optB86b-vdW on r2SCAN geometries gives La on Nb's site in NbSi2 (P6222) (remark: not checked against measurements) a defect formation energy of dissolved La, chemical potentials fixed by bulk La and bulk Nb of 3.86 eV.